Compound & Symmetry & Case & Functional & Remark & Result \\
\hline
4H-SiC & - & nitrogen–nitrogen defect pair (N_{C}–Nᵢ), on the hexagonal site of C, net spin 1 μB at charge +1 and 0 μB at charge 0, in a metastable form at charge +1 & HSE06 & such values missed their lab check & relaxation energy in charge state +1, from the equilibrium geometry of charge state 0 0.50 eV; Huang–Rhys factor on the q = +1 potential energy surface, starting from the q = 0 structure 7.2; accepting-mode phonon energy ħΩ for charge state +1, along the +1/0 configuration coordinate 63 meV; relaxation energy in charge state 0, from the equilibrium geometry of charge state +1 0.56 eV; Huang–Rhys factor on the q = 0 potential energy surface, starting from the q = +1 structure 7.7; accepting-mode phonon energy ħΩ for charge state 0, along the +1/0 configuration coordinate 68 meV \\
cubic InP & F4̄3m, no. 216 & sodium dopant on an indium site (Na_{In}), net spin 1 μB at charge -1 and 0 μB at charge -2 & r2SCAN & from an extrapolated curve; such values missed their lab check & relaxation energy in charge state -1, from the equilibrium geometry of charge state -2 0.11 eV; Huang–Rhys factor on the q = -1 potential energy surface, starting from the q = -2 structure 11 \\
HfZrO₄ & Pc, no. 7 & fluorine–hydrogen defect pair (F_{O}–Hᵢ), on the O site with 1 Hf + 2 Zr neighbours at a mean 2.11 Å, net spin 0 μB at charge 0 and 1 μB at charge -1 & DD-r²SCAN & one charge is never the lowest (negative U); from an extrapolated curve; such values missed their lab check & relaxation energy in charge state -1, from the equilibrium geometry of charge state 0 0.90 eV; Huang–Rhys factor on the q = -1 potential energy surface, starting from the q = 0 structure 26 \\
wurtzite GaN & P63mc & Ge on Ga's site next to interstitial N, net spin 2 μB at charge +2 and 1 μB at charge +1 & DD-r²SCAN & the pair isn't bound at some charges; such values missed their lab check & relaxation energy in charge state +2, from the equilibrium geometry of charge state +1 0.82 eV; Huang–Rhys factor on the q = +2 potential energy surface, starting from the q = +1 structure 17; accepting-mode phonon energy ħΩ for charge state +2, along the +2/+1 configuration coordinate 45 meV; relaxation energy in charge state +1, from the equilibrium geometry of charge state +2 0.88 eV; Huang–Rhys factor on the q = +1 potential energy surface, starting from the q = +2 structure 17; accepting-mode phonon energy ħΩ for charge state +1, along the +2/+1 configuration coordinate 48 meV \\
rutile GeO2 & P42/mnm & Ir on Ge's site, net spin 1 μB at charge 0 and 0 μB at charge -1 & DD-r²SCAN & such values missed their lab check & relaxation energy in charge state 0, from the equilibrium geometry of charge state -1 0.78 eV; Huang–Rhys factor on the q = 0 potential energy surface, starting from the q = -1 structure 9.6; accepting-mode phonon energy ħΩ for charge state 0, along the 0/-1 configuration coordinate 76 meV; relaxation energy in charge state -1, from the equilibrium geometry of charge state 0 0.79 eV; Huang–Rhys factor on the q = -1 potential energy surface, starting from the q = 0 structure 9.6; accepting-mode phonon energy ħΩ for charge state -1, along the 0/-1 configuration coordinate 77 meV \\
cubic BN & - & carbon dopant on a boron site (C_{B}), net spin 0 μB at charge +1 and 1 μB at charge 0 & r2SCAN & one charge is never the lowest (negative U); from an extrapolated curve; such values missed their lab check & relaxation energy in charge state 0, from the equilibrium geometry of charge state +1 1.77 eV; Huang–Rhys factor on the q = 0 potential energy surface, starting from the q = +1 structure 21 \\
wurtzite ZnO & P6₃mc, no. 186 & nitrogen–vacancy defect pair (N_{O}–Va_{Zn}), net spin 2 μB at charge +1 and 1 μB at charge 0, in a metastable form at charge +1 & HSE06 & one charge is never the lowest (negative U); such values missed their lab check & relaxation energy in charge state +1, from the equilibrium geometry of charge state 0 1.31 eV; Huang–Rhys factor on the q = +1 potential energy surface, starting from the q = 0 structure 43; accepting-mode phonon energy ħΩ for charge state +1, along the +1/0 configuration coordinate 28 meV; accepting-mode phonon energy ħΩ for charge state 0, along the +1/0 configuration coordinate 33 meV; free-to-bound emission linewidth at 0 K (hole capture in charge state 0) 0.46 eV \\
C & Fd3̄m, no. 227 & carbon–hydrogen defect pair (Cᵢ–Hᵢ), net spin 0 μB at charge +1 and 1 μB at charge 0 & r2SCAN & such values missed their lab check & relaxation energy in charge state +1, from the equilibrium geometry of charge state 0 0.11 eV; Huang–Rhys factor on the q = +1 potential energy surface, starting from the q = 0 structure 1.2; accepting-mode phonon energy ħΩ for charge state +1, along the +1/0 configuration coordinate 89 meV; relaxation energy in charge state 0, from the equilibrium geometry of charge state +1 0.11 eV; Huang–Rhys factor on the q = 0 potential energy surface, starting from the q = +1 structure 1.2; accepting-mode phonon energy ħΩ for charge state 0, along the +1/0 configuration coordinate 91 meV \\
monoclinic HfO₂ & - & sulfur–vacancy defect pair (S_{O}–Va_{O}), on the O site with 3 Hf neighbours at a mean 2.08 Å and the O site with 3 Hf neighbours at a mean 2.08 Å, net spin 1 μB at charge +3 and 0 μB at charge +2, in a metastable form at charge +3 & HSE06 & it has rearranged away from the named sites; one charge is never the lowest (negative U); such values missed their lab check & relaxation energy in charge state +3, from the equilibrium geometry of charge state +2 0.98 eV; Huang–Rhys factor on the q = +3 potential energy surface, starting from the q = +2 structure 32; accepting-mode phonon energy ħΩ for charge state +3, along the +3/+2 configuration coordinate 25 meV; relaxation energy in charge state +2, from the equilibrium geometry of charge state +3 1.24 eV; Huang–Rhys factor on the q = +2 potential energy surface, starting from the q = +3 structure 38; accepting-mode phonon energy ħΩ for charge state +2, along the +3/+2 configuration coordinate 28 meV \\
beta-Si₃N₄ & P6₃/m, no. 176 & magnesium–hydrogen defect pair (Mg_{Si}–Hᵢ), net spin 1 μB at charge 0 and 0 μB at charge -1, in a metastable form at charge -1 & HISS & such values missed their lab check & relaxation energy in charge state 0, from the equilibrium geometry of charge state -1 0.93 eV; Huang–Rhys factor on the q = 0 potential energy surface, starting from the q = -1 structure 12; accepting-mode phonon energy ħΩ for charge state 0, along the 0/-1 configuration coordinate 72 meV; relaxation energy in charge state -1, from the equilibrium geometry of charge state 0 1.04 eV; Huang–Rhys factor on the q = -1 potential energy surface, starting from the q = 0 structure 12; accepting-mode phonon energy ħΩ for charge state -1, along the 0/-1 configuration coordinate 81 meV \\
zinc-blende GaAs & - & interstitial iron (Feᵢ), net spin 4 μB at charge +2 and 3 μB at charge +1, in a metastable form at charge +1 & DD-r²SCAN & such values missed their lab check & relaxation energy in charge state +2, from the equilibrium geometry of charge state +1 0.16 eV; Huang–Rhys factor on the q = +2 potential energy surface, starting from the q = +1 structure 9.8; accepting-mode phonon energy ħΩ for charge state +2, along the +2/+1 configuration coordinate 15 meV; relaxation energy in charge state +1, from the equilibrium geometry of charge state +2 0.15 eV; Huang–Rhys factor on the q = +1 potential energy surface, starting from the q = +2 structure 9.4; accepting-mode phonon energy ħΩ for charge state +1, along the +2/+1 configuration coordinate 15 meV \\
diamond cubic Si & - & gallium–chromium defect pair (Ga_{Si}–Crᵢ), net spin 4 μB at charge +1 and 5 μB at charge 0 & DD-r²SCAN & such values missed their lab check & relaxation energy in charge state +1, from the equilibrium geometry of charge state 0 0.06 eV; Huang–Rhys factor on the q = +1 potential energy surface, starting from the q = 0 structure 2.9; accepting-mode phonon energy ħΩ for charge state +1, along the +1/0 configuration coordinate 20 meV; relaxation energy in charge state 0, from the equilibrium geometry of charge state +1 0.07 eV; Huang–Rhys factor on the q = 0 potential energy surface, starting from the q = +1 structure 3.2; accepting-mode phonon energy ħΩ for charge state 0, along the +1/0 configuration coordinate 21 meV \\
corundum (Al₂O₃) & - & tungsten dopant on an aluminum site (W_{Al}), net spin 2 μB at charge -1 and 1 μB at charge -2 & r2SCAN & one charge is never the lowest (negative U); one charge would lose its carrier to a band; a lower state was found; from an extrapolated curve; such values missed their lab check & relaxation energy in charge state -2, from the equilibrium geometry of charge state -1 1.51 eV; Huang–Rhys factor on the q = -2 potential energy surface, starting from the q = -1 structure 40 \\
wurtzite AlN & - & sodium dopant on an aluminum site (Na_{Al}), net spin 2 μB at charge 0 and 1 μB at charge -1, in a metastable form at charge -1 & HISS & such values missed their lab check & relaxation energy in charge state 0, from the equilibrium geometry of charge state -1 0.86 eV; Huang–Rhys factor on the q = 0 potential energy surface, starting from the q = -1 structure 13; accepting-mode phonon energy ħΩ for charge state 0, along the 0/-1 configuration coordinate 59 meV; relaxation energy in charge state -1, from the equilibrium geometry of charge state 0 0.91 eV; Huang–Rhys factor on the q = -1 potential energy surface, starting from the q = 0 structure 13; accepting-mode phonon energy ħΩ for charge state -1, along the 0/-1 configuration coordinate 63 meV \\
monoclinic ZrO₂ & - & palladium dopant on a zirconium site (Pd_{Zr}), net spin 2 μB at charge +2 and 1 μB at charge +1, in a metastable form at charge +1 & DD-r²SCAN & the same atoms are lower as another defect; such values missed their lab check & relaxation energy in charge state +2, from the equilibrium geometry of charge state +1 1.03 eV; Huang–Rhys factor on the q = +2 potential energy surface, starting from the q = +1 structure 29; accepting-mode phonon energy ħΩ for charge state +2, along the +2/+1 configuration coordinate 30 meV; relaxation energy in charge state +1, from the equilibrium geometry of charge state +2 0.99 eV; Huang–Rhys factor on the q = +1 potential energy surface, starting from the q = +2 structure 26; accepting-mode phonon energy ħΩ for charge state +1, along the +2/+1 configuration coordinate 31 meV \\
rutile SnO₂ & - & carbon dopant on an oxygen site (C_{O}), net spin 1 μB at charge +5 and 0 μB at charge +4, in a metastable form at charge +4 & DD-r²SCAN & it has rearranged away from the named sites; one charge is never the lowest (negative U); the same atoms are lower as another defect; an unsure charge correction; such values missed their lab check & relaxation energy in charge state +5, from the equilibrium geometry of charge state +4 1.09 eV; Huang–Rhys factor on the q = +5 potential energy surface, starting from the q = +4 structure 50; accepting-mode phonon energy ħΩ for charge state +5, along the +5/+4 configuration coordinate 17 meV; relaxation energy in charge state +4, from the equilibrium geometry of charge state +5 0.77 eV; Huang–Rhys factor on the q = +4 potential energy surface, starting from the q = +5 structure 31; accepting-mode phonon energy ħΩ for charge state +4, along the +5/+4 configuration coordinate 18 meV \\
zinc-blende GaP & F4̄3m, no. 216 & molybdenum dopant on a gallium site (Mo_{Ga}), net spin 2 μB at charge +1 and 1 μB at charge 0 & r2SCAN & such values missed their lab check & relaxation energy in charge state +1, from the equilibrium geometry of charge state 0 0.08 eV; Huang–Rhys factor on the q = +1 potential energy surface, starting from the q = 0 structure 3.1; accepting-mode phonon energy ħΩ for charge state +1, along the +1/0 configuration coordinate 23 meV; relaxation energy in charge state 0, from the equilibrium geometry of charge state +1 0.08 eV; Huang–Rhys factor on the q = 0 potential energy surface, starting from the q = +1 structure 3.1; accepting-mode phonon energy ħΩ for charge state 0, along the +1/0 configuration coordinate 23 meV \\
cubic Y₂O₃ & Ia3̄, no. 206 & vacant yttrium site (Va_{Y}), on the Y site with 6 O neighbours at a mean 2.28 Å, net spin 1 μB at charge -2 and 0 μB at charge -3 & DD-r²SCAN & one charge is never the lowest (negative U); such values missed their lab check & relaxation energy in charge state -2, from the equilibrium geometry of charge state -3 1.32 eV; Huang–Rhys factor on the q = -2 potential energy surface, starting from the q = -3 structure 34; accepting-mode phonon energy ħΩ for charge state -2, along the -2/-3 configuration coordinate 34 meV; relaxation energy in charge state -3, from the equilibrium geometry of charge state -2 1.43 eV; Huang–Rhys factor on the q = -3 potential energy surface, starting from the q = -2 structure 34; accepting-mode phonon energy ħΩ for charge state -3, along the -2/-3 configuration coordinate 37 meV \\
HfSiO4 & I41/amd & Zn on Hf's site, net spin 1 μB at charge -1 and 0 μB at charge -2 & DD-r²SCAN & one charge is never the lowest (negative U); such values missed their lab check & relaxation energy in charge state -1, from the equilibrium geometry of charge state -2 1.15 eV; Huang–Rhys factor on the q = -1 potential energy surface, starting from the q = -2 structure 31; accepting-mode phonon energy ħΩ for charge state -1, along the -1/-2 configuration coordinate 30 meV; relaxation energy in charge state -2, from the equilibrium geometry of charge state -1 1.51 eV; Huang–Rhys factor on the q = -2 potential energy surface, starting from the q = -1 structure 39; accepting-mode phonon energy ħΩ for charge state -2, along the -1/-2 configuration coordinate 34 meV \\
InGaZnO₄ & P2/m, no. 10 & zinc–vacancy defect pair (Zn_{Ga}–Va_{Ga}), with its cations ordered, net spin 4 μB at charge +2 and 3 μB at charge +1 & DD-r²SCAN & the same atoms are lower as another defect; such values missed their lab check & relaxation energy in charge state +2, from the equilibrium geometry of charge state +1 0.86 eV; Huang–Rhys factor on the q = +2 potential energy surface, starting from the q = +1 structure 35; accepting-mode phonon energy ħΩ for charge state +2, along the +2/+1 configuration coordinate 19 meV; relaxation energy in charge state +1, from the equilibrium geometry of charge state +2 1.29 eV; Huang–Rhys factor on the q = +1 potential energy surface, starting from the q = +2 structure 40; accepting-mode phonon energy ħΩ for charge state +1, along the +2/+1 configuration coordinate 28 meV \\
tetragonal SrTiO₃ & I4/mcm, no. 140 & cadmium dopant on a titanium site (Cd_{Ti}), net spin 1 μB at charge -1 and 0 μB at charge -2 & r2SCAN & one charge is never the lowest (negative U); one charge would lose its carrier to a band; depends on the cell's size; may include a distortion of the host itself; from an extrapolated curve; such values missed their lab check & relaxation energy in charge state -1, from the equilibrium geometry of charge state -2 0.50 eV; Huang–Rhys factor on the q = -1 potential energy surface, starting from the q = -2 structure 9.9 \\
rock-salt MgO & - & osmium dopant on a magnesium site (Os_{Mg}), net spin 1 μB at charge +1 and 0 μB at charge 0 & r2SCAN & such values missed their lab check & relaxation energy in charge state +1, from the equilibrium geometry of charge state 0 1.12 eV; Huang–Rhys factor on the q = +1 potential energy surface, starting from the q = 0 structure 14; accepting-mode phonon energy ħΩ for charge state +1, along the +1/0 configuration coordinate 77 meV; relaxation energy in charge state 0, from the equilibrium geometry of charge state +1 1.17 eV; Huang–Rhys factor on the q = 0 potential energy surface, starting from the q = +1 structure 15; accepting-mode phonon energy ħΩ for charge state 0, along the +1/0 configuration coordinate 76 meV \\
β-Ga₂O₃ & C2/m, no. 12 & selenium dopant on an oxygen site (Se_{O}), on the O site with 3 Ga neighbours at a mean 1.91 Å, net spin 1 μB at charge +3 and 0 μB at charge +2 & HSE06 & one charge is never the lowest (negative U); such values missed their lab check & relaxation energy in charge state +3, from the equilibrium geometry of charge state +2 1.04 eV; Huang–Rhys factor on the q = +3 potential energy surface, starting from the q = +2 structure 35; accepting-mode phonon energy ħΩ for charge state +3, along the +3/+2 configuration coordinate 24 meV; relaxation energy in charge state +2, from the equilibrium geometry of charge state +3 1.26 eV; Huang–Rhys factor on the q = +2 potential energy surface, starting from the q = +3 structure 39; accepting-mode phonon energy ħΩ for charge state +2, along the +3/+2 configuration coordinate 27 meV \\
alpha-quartz SiO2 & P3221 & N on O's site next to interstitial H, net spin 1 μB at charge -1 and 0 μB at charge -2, in a metastable form at charge -2 & r2SCAN & one charge is never the lowest (negative U); the pair isn't bound at some charges; from an extrapolated curve; such values missed their lab check & relaxation energy in charge state -2, from the equilibrium geometry of charge state -1 3.33 eV \\